{"formula": "V6CrIr", "sg": "I4/mmm", "xc": "r2SCAN", "mass density [g/cm^3]": 8.75, "energy above the lowest-energy combination of other phases [meV atom⁻¹]": 29, "atomization energy per atom [eV per atom]": 5.10, "D(E_F) [per eV per atom]": 0.59}
{"formula": "Cu2GeTeSe2", "sg": "Cc", "xc": "r²SCAN+rVV10", "shear modulus [GPa]": 29, "Young modulus [GPa]": 76}
{"formula": "Mo3NTe3", "sg": "R-3", "xc": "r2SCAN", "remark": "the magnetic order is undecided", "largest site-resolved magnetic moment [Bohr magnetons]": 0.13, "magnetization [T]": 0.06, "absolute value of the spin polarization at E_F [%]": 26, "E(lowest non-FM order) − E(FM) [meV per magnetic atom]": 3}
{"formula": "chalcopyrite BeSiAs2(110) slab", "xc": "the study of adsorption in HSE06 (starting from r²SCAN's structures)", "energy of oxygen adsorption with the Heyd–Scuseria–Ernzerhof (HSE06) functional [eV]": 0.07, "energy of sulfur adsorption with the Heyd–Scuseria–Ernzerhof (HSE06) functional [eV]": -0.18, "HSE06 adsorption energy of O relative to that of S [eV]": 0.24}
{"formula": "Co2HfGe", "sg": "Fm-3m", "case": "compare: mixture", "xc": "PBEsol against the same mixture relaxed again", "E(compound) − E(competing-phase mixture) in PBEsol [meV atom⁻¹]": 74}
{"formula": "SrCaSi", "sg": "P4/nmm", "xc": "r²SCAN+rVV10", "bulk elastic modulus [GPa]": 36}
{"formula": "Sc7HfAg4Ga4", "sg": "P-43m", "case": "neutral Ga vacancy", "xc": "r2SCAN", "vacancy-induced change in total magnetic moment [Bohr magnetons]": 0.43}
{"formula": "Y2Ir6Be", "sg": "Fm-3m", "xc": "r2SCAN", "mean atomic volume [A^3/atom]": 15.7}
{"formula": "MgInI3", "sg": "Pnma", "xc": "r2SCAN", "bulk elastic modulus [GPa]": 12}
{"formula": "NiAl3 (nickel trialuminide)", "sg": "C2/m", "xc": "r2SCAN", "shear modulus [GPa]": 71, "Young modulus [GPa]": 177, "experimental value": "NiAl3 (Pnma): Young's modulus = 143 GPa"}
{"formula": "Sr10PbBi4HfO24", "sg": "P-1", "xc": "r2SCAN", "E_form [eV per atom]": -2.35}
{"formula": "PuO2(SO4)", "sg": "C2/m", "xc": "HSE06", "calculated band-gap energy [eV]": 3.51}
{"formula": "AgTaO3", "sg": "R-3c", "case": "element: O, temperature: 1200, vacancies: 2", "xc": "PET-MAD corrected by r²SCAN+U, by classical dynamics", "log10 of the O tracer diffusion coefficient (or its upper bound) at 1200 K with 2% O vacancies, from MD with a DFT-corrected potential [cm²/s]": -7.24, "log O-ion conductivity (or upper bound) at 1200 K with 2% O vacancies [log₁₀ of S/cm]": -1.73, "activation energy of oxygen self-diffusion with 2% vacancies on the oxygen sublattice from molecular dynamics with a DFT-corrected interatomic potential [eV]": 0.75}
{"formula": "La3Bi5O8I4Cl4", "sg": "Pmm2", "xc": "DD-RSH-CAM with spin-orbit coupling", "offset of the lowest direct gap above the band gap calculated with DD-RSH-CAM [eV]": 0.21}
{"formula": "La2CuN3", "sg": "Immm", "case": "(114) surface", "xc": "r²SCAN+rVV10", "WF [eV]": 2.54}
{"formula": "LiCoAl2", "sg": "P4/mmm", "xc": "r2SCAN", "mean atomic volume [A^3/atom]": 13.0}
{"formula": "Bi3NbO8", "sg": "P-1", "xc": "r2SCAN", "magnetic moment [μB/atom]": 0.00}
{"formula": "Mg5V4O9", "sg": "P-31m", "xc": "r2SCAN", "E_form [eV per atom]": -2.63}
{"formula": "skutterudite LaRu4As12", "xc": "r2SCAN", "mass density [g/cm^3]": 7.67, "energy above the lowest-energy combination of other phases [meV atom⁻¹]": -20, "atomization energy per atom [eV per atom]": 4.30, "D(E_F) [per eV per atom]": 0.40}
{"formula": "Fe3Co4Ga", "sg": "Im-3m", "xc": "r2SCAN", "largest site-resolved magnetic moment [Bohr magnetons]": 3.05, "magnetization [T]": 1.89, "absolute value of the spin polarization at E_F [%]": 64, "E(lowest non-FM order) − E(FM) [meV per magnetic atom]": 199}
{"formula": "SrThNi4Ge2As2", "sg": "P4/mmm", "xc": "r2SCAN", "calculated band-gap energy [eV]": 0.00}
{"formula": "Zr8W16O63Te", "sg": "R3", "xc": "HSE06", "calculated band-gap energy [eV]": 2.79}
{"formula": "Dy2NH2", "sg": "P-3m1", "xc": "r²SCAN+rVV10", "mean atomic volume [A^3/atom]": 12.5}
{"formula": "CoAu7Bi4Sb12", "sg": "R-3", "case": "(01-12) surface, no spin", "xc": "r2SCAN", "surface formation energy [J/m2]": 0.39}
{"formula": "TlLaSe2", "sg": "R-3m", "xc": "r2SCAN", "mass density [g/cm^3]": 6.42, "energy above the lowest-energy combination of other phases [meV atom⁻¹]": -29, "atomization energy per atom [eV per atom]": 4.43}
{"formula": "Ga2SbP", "sg": "I-42d", "xc": "the study of doping limits (r²SCAN, against HSE06's band edges)", "n-type doping limit (E_CBM − E_F) [eV]": 0.08, "p-type pinning energy relative to the VBM [eV]": -0.76}
{"formula": "SrMg2P2", "sg": "P-3m1", "xc": "r²SCANh", "mean atomic volume [A^3/atom]": 23.2}
{"formula": "RbHoCdSe3", "sg": "Cmcm", "xc": "r²SCAN+rVV10", "mass density [g/cm^3]": 5.70, "energy above the lowest-energy combination of other phases [meV atom⁻¹]": 23}
{"formula": "BaRh2SiAs", "sg": "Cmcm", "xc": "r2SCAN", "magnetic moment [μB/atom]": 0.00}
{"formula": "BaAg2GeS4", "sg": "I-42m", "xc": "HSE06", "magnetic moment [μB/atom]": 0.00}
{"formula": "RhPb2(110) slab", "sg": "I4/mcm", "xc": "r2SCAN", "surface formation energy [J/m2]": 0.49}
{"formula": "LaCoO3", "sg": "Pnma", "xc": "HSE06", "magnetic moment [μB/atom]": 0.00, "experimental value": "LaCoO3 (phase not stated): saturation moment per atom = 0.14 μB (film, 10 K, epitaxially strained on LSAT(111))"}